When the (100) face of Cs₂TeCl₄Br₂ (space group I4/mmm) (15.1 Å thick) is calculated with BLYP, the electron affinity is 3.57 eV.

We ran r2SCAN+D3(BJ) on ordered BiI₀.₅Br₂.₅ (space group P1) and found that its volume per atom is 37.1 Å³ per atom.

We ran r2SCAN+D3(BJ) on a Ti atom occupying a Sb lattice site (Ti_Sb) (site 3 of 3) in SbTe (space group P3̄m1) (1-in-18 replacement) (remark: doubtful: the moment doesn't fit the electron count, so bands are partly filled on this k-mesh) and found that its total spin magnetic moment of the cell is 0.556 μB and its highest spin magnetic moment among all atomic sites is 0.159 μB.

We ran HSEsol on Y₃ScRh₄Te₄ (yttrium scandium rhodium telluride) (space group P4̄3m) and found that its calculated energy gap is 0.95 eV.

We ran MACE-MPA-0 (machine-learned potential) on a neutral Ga-on-Pd antisite in MnPd2Ga (space group P4/mmm) (32-atom cell, from the pure elements) and found that its E_form is 0.85 eV.

When Au3Mg2Cu2 (space group I4mm) is calculated with optB88-vdW, the density of states within about 0.4 eV of the Fermi energy is 0.301 states/eV per atom.

We ran BLYP on a Ca atom occupying a Sn lattice site (Ca_Sn) in alpha-SnS (1-in-16 replacement) (remark: doubtful: it includes the strain energy of another functional's geometry) and found that its ΔE_sub is -3.23 eV.

We ran r2SCAN on a sheet of MgSn4ZnO6 (space group Cm) (1 layer) (remark: doubtful: it includes the strain energy of another functional's geometry) and found that its formation enthalpy is -1.51 eV atom⁻¹.

When the (010) surface of Sr2PtZn (space group Amm2) (8.9 Å film) is calculated with PBEsol, the vacuum work function is 2.96 eV.

We ran r2SCAN on a neutral Zr-on-Hf antisite (next to 5 Hf, 4 Pd and 4 Zr) in Hf3ZrPd2 (space group P4mm) (24-atom cell, from the pure elements) and found that its E_form is 0.06 eV.

We ran MACE-MPA-0 (machine-learned potential) on WTe₃O₁₂ (space group R3̄) and found that its B0 is 93 GPa.

We ran LDA on the (001) face of Au-Ag compound Au₄Ag₃ (space group Immm) (10.0 Å thick) and found that its vacuum work function is 5.24 eV.